[r2SCAN] Sr2Mg6Ge3 in P-62m, hexagonal: average Bader volume of Sr = 21.4 Å^3, average Bader volume of Mg = 10.5 Å^3, average Bader volume of Ge = 50.4 Å^3
[r2SCAN+U] Ba2NiTeO6 in R-3m, rhombohedral: average Bader volume of Ba = 22.3 Å^3, average Bader volume of Ni = 8.8 Å^3, average Bader volume of Te = 8.2 Å^3, average Bader volume of O = 13.0 Å^3
[r2SCAN] Hf2NbGa in P4/mmm, tetragonal: average Bader volume of Hf = 17.0 Å^3, average Bader volume of Nb = 21.1 Å^3, average Bader volume of Ga = 21.4 Å^3
[r2SCAN+rVV10] CaTiSe3 in P63/mmc, hexagonal: average Bader volume of Ca = 16.3 Å^3, average Bader volume of Ti = 9.3 Å^3, average Bader volume of Se = 31.0 Å^3
[r2SCAN] MgAu5Zn in P4/mmm, tetragonal: average Bader volume of Mg = 5.6 Å^3, average Bader volume of Au = 21.5 Å^3, average Bader volume of Zn = 11.2 Å^3
[r2SCAN] CaNiRh2C in P4/mmm, tetragonal: average Bader volume of Ca = 11.2 Å^3, average Bader volume of Ni = 12.6 Å^3, average Bader volume of Rh = 17.4 Å^3, average Bader volume of C = 8.2 Å^3
[r2SCAN+U] NaLi2Ni(CO3)(PO4) in P21, monoclinic: average Bader volume of Na = 8.0 Å^3, average Bader volume of Li = 3.4 Å^3, average Bader volume of Ni = 9.2 Å^3, average Bader volume of C = 3.4 Å^3, average Bader volume of P = 2.8 Å^3, average Bader volume of O = 14.9 Å^3
[r2SCAN] Sc3Ru2PtGa3 in P-62m: average Bader volume of Sc = 10.7 Å^3, average Bader volume of Ru = 24.1 Å^3, average Bader volume of Pt = 23.4 Å^3, average Bader volume of Ga = 16.1 Å^3